DFT results

HISS gives a 2D slab of BaBi2F12 in P-1 (2 layers) an electron effective mass m* of 1.11 m₀.